First-principles data

compound  space group  method  result
trigonal Rb2Sc6S9  P-31m  r2SCAN  E_form -2.1 eV atom⁻¹
Mg2Be6PoTe7  P-4m2  r2SCAN+rVV10  atomic volume 25 Å³ per atom